Calculated properties

With BEEF-vdW, we obtain for an Al-on-Sn substitution in SnZrCl6 (No. 148) (1 in 4) a net spin magnetization integrated over the cell of 0.998 Bohr magnetons and a maximum site-projected spin moment of 0.194 Bohr magnetons. With HISS, we obtain for YScAg4 (No. 65) an average DOS within approximately ±0.4 eV of the Fermi level of 0.316 states/eV per atom.